First-principles data

Ag4Se2F (space group Cmcm)
functional: DFT-r2SCAN
wavelength (dip in reflectance): 600 nm
reflectance (dip in reflectance): 19 %

La3Ir4Si4 (space group Immm, orthorhombic)
functional: DFT-r2SCAN
wavelength (dip in reflectance): 510 nm
reflectance (dip in reflectance): 42 %

TlAg5Te4 (space group Immm)
functional: r2SCAN+rVV10
wavelength (dip in reflectance): 540 nm
reflectance (dip in reflectance): 27 %

MgAuZn (space group P63/mmc, hexagonal)
functional: DFT-r2SCAN
wavelength (dip in reflectance): 490 nm
reflectance (dip in reflectance): 61 %

Ag5AuSe4 (space group C2/m, monoclinic)
functional: DFT-r2SCAN
wavelength (dip in reflectance): 520 nm
reflectance (dip in reflectance): 28 %

Zr6C3O2N (space group C2/m, monoclinic)
functional: DFT-r2SCAN
wavelength (dip in reflectance): 410 nm
reflectance (dip in reflectance): 19 %

Sc3MgNi4 (space group R-3m, rhombohedral)
functional: DFT-r2SCAN
wavelength (dip in reflectance): 480 nm
reflectance (dip in reflectance): 36 %

Ba2MgZn3 (space group Cmcm, orthorhombic)
functional: DFT-r2SCAN
wavelength (dip in reflectance): 440 nm
reflectance (dip in reflectance): 52 %

YZn5 (space group P6/mmm, hexagonal)
functional: DFT-r2SCAN
wavelength (dip in reflectance): 480 nm
reflectance (dip in reflectance): 50 %

Sc3IrGa3Si2 (space group P-62m, hexagonal)
functional: DFT-r2SCAN
wavelength (dip in reflectance): 500 nm
reflectance (dip in reflectance): 45 %

Ga2BiAs (space group I-42d, tetragonal)
functional: r2SCAN+rVV10
wavelength (dip in reflectance): 480 nm
reflectance (dip in reflectance): 40 %

MnPt6Sn (space group P4/mmm, tetragonal)
functional: DFT-r2SCAN
wavelength (dip in reflectance): 520 nm
reflectance (dip in reflectance): 59 %

TiRh5As (space group P4/mmm)
functional: DFT-r2SCAN
wavelength (dip in reflectance): 690 nm
reflectance (dip in reflectance): 52 %

Zr6Zn23Si (space group Fm-3m, cubic)
functional: DFT-r2SCAN
wavelength (dip in reflectance): 400 nm
reflectance (dip in reflectance): 51 %

Pa2MgIr2 (space group P4/mbm, tetragonal)
functional: DFT-r2SCAN
wavelength (dip in reflectance): 400 nm
reflectance (dip in reflectance): 48 %

YNi2Ir3 (space group P6/mmm, hexagonal)
functional: DFT-r2SCAN
wavelength (dip in reflectance): 480 nm
reflectance (dip in reflectance): 61 %

Y2CuP (space group Amm2)
functional: DFT-r2SCAN
wavelength (dip in reflectance): 500 nm
reflectance (dip in reflectance): 33 %

BaNiAl6 (space group P4/mmm, tetragonal)
functional: DFT-r2SCAN
wavelength (dip in reflectance): 660 nm
reflectance (dip in reflectance): 47 %

NbGa3 (space group I4/mmm)
functional: DFT-r2SCAN
wavelength (dip in reflectance): 550 nm
reflectance (dip in reflectance): 51 %

Ba2Ir2Ge2B (space group C2/m)
functional: DFT-r2SCAN
wavelength (dip in reflectance): 520 nm
reflectance (dip in reflectance): 34 %

Sr2PtSb2 (space group C2/m, monoclinic)
functional: r2SCAN+rVV10
wavelength (dip in reflectance): 630 nm
reflectance (dip in reflectance): 36 %

YScPd14 (space group P4/mmm, tetragonal)
functional: DFT-r2SCAN
wavelength (dip in reflectance): 550 nm
reflectance (dip in reflectance): 52 %

Sc3PdAl3Ge2 (space group P-62m, hexagonal)
functional: DFT-r2SCAN
wavelength (dip in reflectance): 400 nm
reflectance (dip in reflectance): 45 %

Sr4InO5 (space group I4, tetragonal)
functional: DFT-r2SCAN
wavelength (dip in reflectance): 730 nm
reflectance (dip in reflectance): 9 %

Sr3In9Ga2 (space group Immm, orthorhombic)
functional: DFT-r2SCAN
wavelength (dip in reflectance): 600 nm
reflectance (dip in reflectance): 64 %

Ti2TaRh5 (space group Pbam, orthorhombic)
functional: DFT-r2SCAN
wavelength (dip in reflectance): 540 nm
reflectance (dip in reflectance): 55 %

Ba2Ag3InAl4 (space group P-4m2)
functional: DFT-r2SCAN
wavelength (dip in reflectance): 480 nm
reflectance (dip in reflectance): 47 %

Ag3Zn2In (space group Pmmn)
functional: DFT-r2SCAN
wavelength (dip in reflectance): 740 nm
reflectance (dip in reflectance): 69 %

Mg5RhAg (space group P4/mmm, tetragonal)
functional: DFT-r2SCAN
wavelength (dip in reflectance): 510 nm
reflectance (dip in reflectance): 58 %

CaLa2YBi4 (space group P2/m, monoclinic)
functional: r2SCAN+rVV10
wavelength (dip in reflectance): 520 nm
reflectance (dip in reflectance): 29 %

Sc2IrPt (space group P4/mmm)
functional: DFT-r2SCAN
wavelength (dip in reflectance): 410 nm
reflectance (dip in reflectance): 26 %

SrNi2Zn (space group R-3m)
functional: DFT-r2SCAN
wavelength (dip in reflectance): 600 nm
reflectance (dip in reflectance): 49 %